We ran r2SCAN+U on RhNiF6 (space group Fm-3m, no. 225) and found that its mean electron mass is 9.30 m_e.